[ωB97X-D3(BJ)] Al(CH3)3···HN(CH3)2 reactant complex on the gas-phase protonolysis pathway to Al(N(CH3)2)(CH3)2 + CH4, spin multiplicity 1: entropy minus the summed entropies of the isolated reactants, all at 1 bar and 298 K = -167.1 J/(mol K), q_Hirshfeld (first reactant fragment) = -0.33 e
[ωB97X-D3(BJ)] intermediate in the gas-phase addition of HCHO to MoO2F2 to form Mo(HCOO)(OH)F2, singlet, whose only reacting bonds are the old H-C and the new C-O: entropy minus the summed entropies of the isolated reactants, all at 1 bar and 298 K = -170.9 J/(mol K), length of the additional Mo-O bond between the two reactants = 1.91 angstrom, Mo-O Mayer bond order (extra bond between the reactants) = 0.99, q_Hirshfeld (first reactant fragment) = 0.08 e
[ωB97X-D3(BJ)] pre-reaction complex of the gas-phase reaction MoF6 + Si(NH2)(OSiH3)3 → Mo(NH2)F5 + SiF(OSiH3)3, singlet; second reactant: a molecular model of an amino group on oxide; surface modeled: silicon oxynitride: entropy minus the summed entropies of the isolated reactants, all at 1 bar and 298 K = -195.0 J/(mol K), q_Hirshfeld (first reactant fragment) = -0.16 e
[ωB97X-D3(BJ)] product-side complex on the gas-phase ligand-exchange pathway from MoOCl3 + AlI3 to MoOCl2I + AlClI2, doublet state: entropy minus the summed entropies of the isolated reactants, all at 1 bar and 298 K = -187.1 J/(mol K), length of the additional Mo-I bond between the two reactants = 2.73 angstrom, Mo-I Mayer bond order (extra bond between the reactants) = 0.80, length of the additional Cl-Al bond between the two reactants = 2.23 angstrom, Cl-Al Mayer bond order (extra bond between the reactants) = 0.73, q_Hirshfeld (first reactant fragment) = -0.08 e
[ωB97X-D3(BJ)] product-side complex on the gas-phase ligand-exchange pathway from Al(CH3)3 + Si2H6 to AlH(CH3)2 + CH3SiH2SiH3, spin multiplicity 1: entropy minus the summed entropies of the isolated reactants, all at 1 bar and 298 K = -152.2 J/(mol K), length of the additional Al-Si bond between the two reactants = 2.98 angstrom, Al-Si Mayer bond order (extra bond between the reactants) = 0.15, length of the additional Al-H bond between the two reactants = 1.94 angstrom, Al-H Mayer bond order (extra bond between the reactants) = 0.20, q_Hirshfeld (first reactant fragment) = 0.01 e
[ωB97X-D3(BJ)] reactant complex of the gas-phase reaction HfCpCl3 + cyclo[NHSiH2NHSiH2] → Hf(NHSiH2NHSiH2(cyclo[CHCHCHCHCH]))Cl3, singlet; second reactant: a molecular model of a silazane ring of two Si; surface modeled: silicon nitride (remark: a structure keeps a stray imaginary mode): entropy minus the summed entropies of the isolated reactants, all at 1 bar and 298 K = -203.0 J/(mol K)
[ωB97X-D3(BJ)] product-side complex on the gas-phase ligand-exchange pathway from NbBr5 + Al(C2H5)3 to Nb(C2H5)Br4 + Al(C2H5)2Br, spin multiplicity 1: entropy minus the summed entropies of the isolated reactants, all at 1 bar and 298 K = -193.9 J/(mol K), length of the additional Nb-H bond between the two reactants = 2.34 angstrom, Nb-H Mayer bond order (extra bond between the reactants) = 0.14, length of the additional Br-Al bond between the two reactants = 2.45 angstrom, Br-Al Mayer bond order (extra bond between the reactants) = 0.58, q_Hirshfeld (first reactant fragment) = 0.08 e
[ωB97X-D3(BJ)] intermediate of the gas-phase ligand exchange Ni(CH2CHCH2)Cp + Al(CH3)2Cl → NiCpCl + Al(CH2CHCH2)(CH3)2, spin singlet, original and newly formed bonds coexisting (remark: spin-contaminated): entropy minus the summed entropies of the isolated reactants, all at 1 bar and 298 K = -181.0 J/(mol K), q_Hirshfeld (first reactant fragment) = 0.17 e, magnitude of the net spin population on the first reactant's atoms = 0.01
[ωB97X-D3(BJ)] reactant complex of the gas-phase oxidative addition Rh(EtCp)(CO) + NH3 → RhH(EtCp)(NH2)(CO), spin multiplicity 1: entropy minus the summed entropies of the isolated reactants, all at 1 bar and 298 K = -145.2 J/(mol K), q_Hirshfeld (first reactant fragment) = -0.23 e
[ωB97X-D3(BJ)] reactant complex of the gas-phase abstraction Ru(cymene)(tmm) + H → Ru(cyclo[C(CH(CH3)2)CHCHC(CH2)CHCH])(tmm) + H2, doublet; cymene: p-cymene, tmm: trimethylenemethane: entropy minus the summed entropies of the isolated reactants, all at 1 bar and 298 K = -60.2 J/(mol K), q_Hirshfeld (first reactant fragment) = -0.01 e, fragment spin population of reactant 1 = 0.02
[ωB97X-D3(BJ)] the product complex of the gas-phase ligand exchange MoOF4 + BH3 → MoH(O)F3 + BH2F, singlet: entropy minus the summed entropies of the isolated reactants, all at 1 bar and 298 K = -139.4 J/(mol K), length of the additional Mo-B bond between the two reactants = 2.63 angstrom, Mo-B Mayer bond order (extra bond between the reactants) = 0.22, q_Hirshfeld (first reactant fragment) = 0.10 e
[ωB97X-D3(BJ)] product-side complex on the gas-phase ligand-exchange pathway from SiF4 + Al(CH3)2Cl to SiClF3 + Al(CH3)2F, spin multiplicity 1: entropy minus the summed entropies of the isolated reactants, all at 1 bar and 298 K = -140.5 J/(mol K), length of the additional F-Al bond between the two reactants = 2.16 angstrom, F-Al Mayer bond order (extra bond between the reactants) = 0.21, q_Hirshfeld (first reactant fragment) = -0.13 e